formula; space group; system; functional; remark; diffusion activation energy at constant vacancy concentration [eV]
NbB2; P6/mmm, No. 191; vacancy-mediated migration of K, substitutional on the Nb site, paired with V_Nb; RPBE on r2SCAN geometries; the same calculation in r2SCAN missed its lab check; 5.97
Ni3Si; Pm-3m, No. 221; vacancy-mediated migration of Cd, substitutional on the Ni site, paired with V_Ni; optB86b-vdW on r2SCAN geometries; "the same calculation in r2SCAN missed its lab check; an upper bound"; 0.72
Nb2N; P-31m; Be migration by the vacancy mechanism, on Nb's site, paired with a vacancy of Nb; PBEsol on r2SCAN geometries; the same calculation in r2SCAN missed its lab check; 2.32
NiSi; Pnma, No. 62; vacancy-mediated migration of Hf, substitutional on the Ni site, paired with a Ni vacancy, b < a < c setting; optB86b-vdW on r2SCAN geometries; "the same calculation in r2SCAN missed its lab check; an upper bound"; 1.40
Ni2Si; Pnma; K migration by the vacancy mechanism, on Ni's site, paired with a vacancy of Ni, axes b < a < c; RPBE on r2SCAN geometries; "the same calculation in r2SCAN missed its lab check; an upper bound"; 0.89
MoN; Pnma, No. 62; vacancy-mediated migration of Sn, replacing molybdenum, paired with a molybdenum vacancy, with b < c < a; PBEsol on r2SCAN geometries; "the same calculation in r2SCAN missed its lab check; the perfect host can distort, which makes this less sure; a structure wasn't relaxed in its final electronic state"; 2.21
TaN; P-62m, No. 189; vacancy-mediated migration of Cu, substitutional on the Ta site, paired with V_Ta; DFT (r2SCAN); "this method missed its lab check; may not be converged with the cell's size"; 3.84
HfB2; P6/mmm; Na migration by the vacancy mechanism, on Hf's site, paired with a vacancy of Hf; RPBE on r2SCAN geometries; "the same calculation in r2SCAN missed its lab check; may not be converged with the cell's size"; 5.75
ZrSi2; Cmcm, No. 63; vacancy-mediated migration of Na, on Si's site, paired with a Si vacancy, axes c < a < b; PBEsol on r2SCAN geometries; the same calculation in r2SCAN missed its lab check; 1.17
HfN; Fm-3m, No. 225; vacancy-mediated migration of Bi, substitutional on the Hf site, paired with V_Hf; optB86b-vdW on r2SCAN geometries; the same calculation in r2SCAN missed its lab check; 4.32
RhSi; Pnma, No. 62; vacancy-mediated migration of In, substitutional on the Si site, paired with a Si vacancy, b < a < c setting; DFT (r2SCAN); this method missed its lab check; 0.91
RhAl; Pm-3m; Sb migration by the vacancy mechanism, on Al's site, paired with a vacancy of Al; optB86b-vdW on r2SCAN geometries; "the same calculation in r2SCAN missed its lab check; an upper bound"; 1.44